Computed values

| formula | space group | case | functional | remark | surface energy [J/m²] |
|---|---|---|---|---|---|
| MgMoN2 | #194 | (0001) surface plane | r2SCAN | - | 2.73 |
| HfVN3 | #194 | (20-21) surface plane | r2SCAN | - | 1.15 |
| Li2ZnSnTe4 | #82 | (100) surface plane | r2SCAN+rVV10 | - | 0.52 |
| Tl2Zn3Te4 | Ibam | (001) surface | r2SCAN+rVV10 | may be polar | 0.56 |
| La3Ti2Ge4N11 | P4 | (100) surface | r2SCAN | - | 1.88 |
| BiO2 | #15 | (20-1) surface plane | r2SCAN+rVV10 | - | 1.12 |
| AlTi3Si3O12N | R3 | (10-11) surface | r2SCAN | - | 1.59 |
| ZnSnN2 | P-4m2 | (001) surface | r2SCAN | may be polar | 1.44 |